GGA-PBEsol predicts that Re_5 cluster on the clean GaN(101̄0) surface (adsorbed without reacting with the surface) (remark: the same calculation in r2SCAN+rVV10 missed its lab check; a larger cell may hold a lower, longer shape; the program warned about an electronic state) has a total energy difference, heaped or upright configuration minus flat-lying configuration of 0.16 eV.
GGA-PBEsol gives a 4-atom Al cluster on hydroxylated monoclinic HfO2(-111), with 2.3 terminal OH and 2.3 bridging OH per nm² (unreacted with the surface) (remark: the same calculation in r2SCAN+rVV10 missed its lab check; the flat form isn't level) a total energy difference, heaped or upright configuration minus flat-lying configuration of -0.03 eV.